[ωB97X-D3(BJ)] reaction intermediate of SiCl₄ + AlH₃ → SiHCl₃ + AlH₂Cl (ligand exchange, gas phase), in the singlet state, with the new bonds and those yet to be cleaved: entropy difference ΔS vs. free reactants (298 K, 1 bar) = -131.6 J/(mol K), Si–Al bond length (additional bond between the reactants) = 2.87 Å, MBO(Si–Al) for the additional bond between reactants 1 and 2 = 0.17, overall charge on the first reactant's atoms by Hirshfeld (stockholder) partitioning = 0.00 e
[ωB97X-D3(BJ)] product adduct of HfI₃ and SiI(NH₂)₃ resulting from the gas-phase reaction between HfI₄ and Si(NH₂)₃, doublet; second reactant: a molecular model of a K centre, which is a threefold Si with an unpaired electron; surface modeled: silicon nitride: entropy difference ΔS vs. free reactants (298 K, 1 bar) = -190.5 J/(mol K), Hf–N bond length (additional bond between the reactants) = 2.37 Å, MBO(Hf–N) for the additional bond between reactants 1 and 2 = 0.41, overall charge on the first reactant's atoms by Hirshfeld (stockholder) partitioning = -0.39 e, net spin population (α − β) on the first reactant moiety = 0.89